First-principles data

We ran r2SCAN+D3(BJ)-ATM on Mg₂ZnN₂ (100) (C2/m, #12) (9.3 Å thick layer) and found that its surface energy per unit area is 1.40 J/m^2.